Simulation summary

MgTi₂N₃ [Immm]; r²SCAN; net spin moment 0.00 μB per atom
Be₂Si₂AsP₃ [C2]; HSE06; net spin moment 0.00 μB per atom
NaGaGe₂O₆ pyroxene; r2SCANh; net spin moment 0.00 μB per atom
In3GaO6 [R-3]; r2SCAN+rVV10; net spin moment 0.00 μB per atom
Cs₂InBr₅ [Pnma]; r2SCAN+rVV10; net spin moment 0.00 μB per atom
La₄P₃Br [Cmmm]; r²SCAN; net spin moment 0.00 μB per atom
Ca₃Zn₂P₄ [C2/m]; r²SCAN; net spin moment 0.00 μB per atom
Sc₂CS [R-3m]; r²SCAN; net spin moment 0.00 μB per atom